| Compound | Space group | Method | Formation energy from the elements [eV atom⁻¹] |
|---|---|---|---|
| ScAuO | P-1 | r2SCAN+rVV10 | -2.4 |
| SnPb<sub>2</sub>RbCs<sub>3</sub>Si | Cc | r2SCAN+rVV10 | -0.3 |
| WPt<sub>2</sub>O<sub>5</sub> | I4<sub>1</sub>/a | DFT-r2SCAN | -1.1 |
| AlSi<sub>3</sub>N<sub>5</sub> | P2<sub>1</sub>/m | DFT-r2SCAN | -1.3 |